Formula; Case; Theory; Remark; Result
reaction AlH(Me-amd)* → AlH* + Me-amd* on Al/Cu-terminated θ-CuAl2(101); Me-amd: N,N'-dimethylacetamidinate; harmonic transition-state theory on rev-vdW-DF2; this method missed its lab check on barriers; "log₁₀ of the forward rate constant kf (s⁻¹) at 200 °C 3.2; log₁₀ of the forward rate constant kf (s⁻¹) at 300 °C 4.7; log₁₀ of the forward rate constant kf (s⁻¹) at 400 °C 5.6; log10 of the reverse reaction rate per site in s⁻¹ at unit coverages and 300 °C 7.7"
dissociation step Mo(PF3)3(a) → Mo(PF3)2(a) + PF3(a) on the Si-terminated (10-11) slab of hexagonal MoSi2; -; harmonic transition-state theory on RPBE//rev-vdW-DF2; -; "log₁₀ of the forward rate constant kf (s⁻¹) at 200 °C -2.8; log₁₀ of the forward rate constant kf (s⁻¹) at 300 °C 0.1; log₁₀ of the forward rate constant kf (s⁻¹) at 400 °C 2.2; log10 of the reverse reaction rate per site in s⁻¹ at unit coverages and 300 °C 2.4"
the reaction Ru(CH2CHCHCH2)(PhEt)* → Ru(cyclo[C(CHCH3)CHCHCHCHCH])(CH2CHCHCH2)* + H* on Ru(0001) precovered with 10.1 H per nm²; 1.59 nm² cell, PhEt: ethylbenzene; harmonic transition-state theory on r2SCAN+rVV10//rev-vdW-DF2; "the same calculation in rev-vdW-DF2 missed its lab check on clean surfaces' barriers; an adsorbate's ring lies on the surface, and has nearly left its metal; the search may have missed a lower arrangement of the layer; may be too fast, as any rise to the separated fragments isn't counted"; "log₁₀ of the forward rate constant kf (s⁻¹) at 200 °C 9.2; log₁₀ of the forward rate constant kf (s⁻¹) at 300 °C 9.8; log₁₀ of the forward rate constant kf (s⁻¹) at 400 °C 10.2"
reaction Rh(MeCp)(chd)* → Rh(MeCp)* + chd* on Rh(100); chd: 1,3-cyclohexadiene; harmonic transition-state theory on optB88-vdW//rev-vdW-DF2; "the same calculation in rev-vdW-DF2 missed its lab check on barriers; an adsorbed state has a lower form, perhaps behind a barrier; the path may rise further; only an estimate, as no saddle converged"; "log₁₀ of the forward rate constant kf (s⁻¹) at 200 °C 7.2; log₁₀ of the forward rate constant kf (s⁻¹) at 300 °C 8.1; log₁₀ of the forward rate constant kf (s⁻¹) at 400 °C 8.8"